Within r2SCAN ΔSCF on HSE06 geometries, a Si atom (bonded to 4 O at 1.56 to 1.79 Å; 2.8 Å from the defect's centre; 0.4 Å into the amorphous Al2O3 from the interface) at an O vacancy (charge +2; 0.6 Å into the amorphous Al2O3 from the interface) in a stack of amorphous Al$_{2}$O$_{3}$ on an amorphous SiO$_{2}$ substrate (remark: atoms' shifts narrowly missed their lab check; one small model of the interface; the frozen core made Si's shifts 12% too large in test molecules; includes this model's interface dipole) is found to have a ΔBE(Si 2p) vs. the interior mean of defect-free amorphous SiO$_{2}$ of 1.34 eV.
Within PBEsol on r2SCAN+rVV10 geometries, a (001) superlattice of rock-salt SrO and BaO (1 and 1 cation planes in turn, stress-free, space group P4/mmm, pseudocubic axes a ≤ b) (remark: not checked against measurements; its symmetry isn't settled) is found to have a mean Born dynamical charge of strontium in the a direction of 2.45 e, an average Born effective charge of Sr along the b axis of 2.45 e, an avg. Sr Born effective charge (BEC, cc component) of 2.51 e, a mean Born dynamical charge of barium in the a direction of 2.77 e, an average Born effective charge of Ba along the b axis of 2.77 e and an avg. Ba Born effective charge (BEC, cc component) of 2.69 e.
Within PBE0-D3(BJ), the gas-phase reaction Te(OEt)2 → TeH(OEt) + MeCHO is found to have a magnitude of the imaginary vibrational frequency at the first-order saddle point of 481 cm^-1, an interatomic distance between carbon and hydrogen in the transition state, for the bond that breaks of 1.301 Å, an interatomic distance between tellurium and oxygen in the transition state, for the bond that breaks of 2.189 Å and a forming Te-H bond length in the transition state of 1.883 Å.
Within RPBE on rescaled PBEsol geometries, a freestanding nanowire (growth direction [2-1-10], diameter 0.61 nm) of Co (space group P6$_{3}$/mmc, #194) (7 atoms/cell, 300 K, I ∥ wire axis) (remark: not checked against measurements) is found to have a ballistic Landauer conductance at μ − E$_{F}$ = -0.2 eV of 6.11 G₀, a ballistic Landauer conductance at μ − E$_{F}$ = -0.1 eV of 6.30 G₀, a ballistic Landauer conductance at μ − E$_{F}$ = +0.1 eV of 6.61 G₀ and a ballistic Landauer conductance at μ − E$_{F}$ = +0.2 eV of 6.19 G₀.